According to r²SCAN+rVV10, atomic H adsorbed on α-cristobalite SiO2(101) with 4.9 single silanols per nm² (coverage 0.61 per nm²) has a surface deformation energy of 0.00 eV, an interaction energy (E_int) of the distorted fragments, adsorbate and surface of -0.08 eV, a ΔEc,nl on adsorption (nonlocal dispersion term) of -0.04 eV, a zero-point energy change upon adsorption (ΔZPE) of 0.03 eV and a highest harmonic vibrational frequency of the adsorbate of 201 cm⁻¹.